Simulation summary

formula  symmetry  functional  remark  result
VMoRhPt  Pmmm  r²SCAN  -  plasma energy ħω_p 6.15 eV; rms band velocity at the Fermi level 6.33 ×10⁵ m/s; product of electrical resistivity ρ and carrier mean free path λ 8.57 ×10⁻¹⁶ Ω m²; minimum unscreened plasma frequency 6.03 eV; ħω_p (max) 6.28 eV; ρλ along the most favorable axis 8.41 ×10⁻¹⁶ Ω m²
InTaSe₂  P6̄m2  r²SCAN  -  absolute value of eQV_zz/h at the tantalum nucleus 824 MHz; highest NQR transition frequency for Ta 177 MHz; electric field gradient Vzz at Se 0.48 ×10²¹ V/m²; EFG asymmetry parameter η at the Se site 0.00
Sr₂In₃Sn₃  Pmmm  r²SCAN  -  absorption cross section per unit volume of a small sphere in water from 400 to 700 nm 12 μm²/μm³; absorption cross section per unit volume of a small sphere in water from 700 to 1350 nm 2.5 μm²/μm³
Eu₂Zn₂As₃  C2/m  r²SCAN  -  volume dependence of the magnetic moment, ∂ln m/∂ln V 0.01; bulk modulus −V(∂P/∂V) 58.1 GPa
MgCrVO₄  Imma  r2SCAN+U  -  depth of the other spin channel's band edge below the valence band maximum 0.72 eV; opposite-spin conduction band edge above the CBM 0.97 eV
ZrTi₂Pd₄As₄  Pm  r²SCAN  -  electric field gradient Vzz at Zr -3.47 ×10²¹ V/m²; EFG asymmetry parameter η at the Zr site 0.14; absolute value of eQV_zz/h at the zirconium nucleus 14.8 MHz; highest NQR transition frequency for Zr 4.41 MHz
Pd₂IrTe₂  Ibam  r²SCAN  -  reflectance at 450 nm 49 %; reflectance at 550 nm 54 %; reflectance at 633 nm 54 %; reflectance at 650 nm 55 %
Sc5NiTe2  Pbam  r²SCAN  -  formation enthalpy -0.75 eV per atom
ordered YIn₁.₅Ga₁.₅  Pmmm  r²SCAN  -  formation enthalpy -0.51 eV per atom
CaPdN  P4₂/mmc  r²SCAN  -  V/N 16.6 Å^3/atom
RuGa3  P42/mnm  GW (G₀W₀@r2SCAN)  -  calculated energy band gap 0.79 eV
Ba₂IrPtAl₄  Amm2  r²SCAN  -  mean Bader charge on barium atoms 1.19 e; mean Bader charge on iridium atoms -4.12 e; mean Bader charge on platinum atoms -3.68 e; mean Bader charge on aluminum atoms 1.36 e
Mg₄ZnGa₂  Cmcm  r²SCAN  -  electric field gradient Vzz at Zn 4.14 ×10²¹ V/m²; EFG asymmetry parameter η at the Zn site 0.79; absolute value of eQV_zz/h at the zinc nucleus 12.2 MHz; highest NQR transition frequency for Zn 3.34 MHz; electric field gradient Vzz at Ga -0.83 ×10²¹ V/m²; EFG asymmetry parameter η at the Ga site 0.17
MgCu₄Sn  F4̄3m  r²SCAN  -  formation enthalpy -0.12 eV per atom
Ir₃Zn  I4/mmm  r²SCAN  -  plasma energy ħω_p 5.08 eV; rms band velocity at the Fermi level 5.30 ×10⁵ m/s; product of electrical resistivity ρ and carrier mean free path λ 10.8 ×10⁻¹⁶ Ω m²; minimum unscreened plasma frequency 3.98 eV; ħω_p (max) 5.55 eV; ρλ along the most favorable axis 9.59 ×10⁻¹⁶ Ω m²
Ba2MgFeO6  Fm-3m  r2SCAN+U  -  V/N 12.7 Å^3/atom
Rb₃Cd₂SnF₉  P3̄m1  HSE06  -  calculated lowest direct bandgap 4.26 eV; calculated band gap with SOC 3.33 eV; calculated minimum direct band gap with spin-orbit coupling 4.25 eV
CaMgPtGa  Amm2  r²SCAN  -  absorption cross section per unit volume of a small sphere in water from 400 to 700 nm 20 μm²/μm³; absorption cross section per unit volume of a small sphere in water from 700 to 1350 nm 5.9 μm²/μm³
Zr₅ZnSi₃  P6₃/mcm  r²SCAN  -  mean Bader charge on zirconium atoms 1.22 e; mean Bader charge on zinc atoms -0.83 e; mean Bader charge on silicon atoms -1.75 e
SrEuAg₂Te₂F₂  P4mm  HSE06  -  calculated lowest direct bandgap 2.07 eV
CsFePdF₆  P312  r2SCAN+U  -  mean Bader charge on cesium atoms 0.96 e; mean Bader charge on iron atoms 2.13 e; mean Bader charge on palladium atoms 1.32 e; mean Bader charge on fluorine atoms -0.73 e
VAl₂₈  I4̄3m  r²SCAN  metallic, and in good metals electrons carry most of the heat  K/μ 4.01; longitudinal speed of sound 6.37 km s⁻¹; transverse elastic wave velocity vt 2.76 km s⁻¹; average sound velocity 3.11 km s⁻¹; θ_Debye 366 K; theoretical minimum κL 1.0 W/m·K
CdZnAsI  R3m  r2SCAN+rVV10  -  electron density-of-states effective mass 0.13 mₑ; effective density of states in the conduction band at 300 K 1.2e+18 cm^-3; energy separation to the next conduction band 1.07 eV; hole eff. mass 0.50 mₑ; DOS effective mass m*_DOS (holes) 1.7 mₑ; NV (300 K) 5.6e+19 cm^-3
CaCrP₂O₇  P2₁/c  r2SCAN+U  -  closest P–O contact distance 1.50 angstrom; closest Cr–O contact distance 2.06 angstrom; closest Ca–O contact distance 2.30 angstrom
C8H6O5Zn  Pca21  r2SCAN+rVV10  -  formation enthalpy -0.62 eV per atom
Y₃V₂N₆  I4/mmm  r²SCAN  -  interband part of Im ε(ω) at a photon energy of 3 eV 13; interband part of Im ε(ω) at a photon energy of 5 eV 6.0
ZnBeSe₂  Pmn2₁  r²SCAN  -  number of 3d electrons per zinc atom in filled states 10; occupied Zn 3d band center relative to the valence band maximum -6.51 eV; number of 4p electrons per selenium atom in filled states 4.8; occupied Se 4p band center relative to the valence band maximum -2.75 eV
Ac3CrN5  I4/mcm  r²SCAN  -  electron effective mass 0.97 mₑ
tetragonal MoB  -  r²SCAN  -  real relative permittivity (n² − k²) at 633 nm -8.5; dielectric loss factor ε″ at 633 nm wavelength 31
C₁₂H₉BrCl₃NO  P1̄  r2SCAN+rVV10  -  absolute value of eQV_zz/h at the nitrogen nucleus 3.85 MHz; highest NQR transition frequency for N 3.15 MHz; electric field gradient Vzz at Br 72.6 ×10²¹ V/m²; EFG asymmetry parameter η at the Br site 0.07; absolute value of eQV_zz/h at the bromine nucleus 542 MHz; highest NQR transition frequency for Br 271 MHz
HfTi4S8  R-3m  r²SCAN  -  electronic density of states at the Fermi level N(EF) 0.49 per eV per atom
YTiAs  P4/nmm  r²SCAN  -  mean Y spin magnetic moment including the spin polarization it induces 0.46 μ_B; mean Ti spin magnetic moment including the spin polarization it induces 0.11 μ_B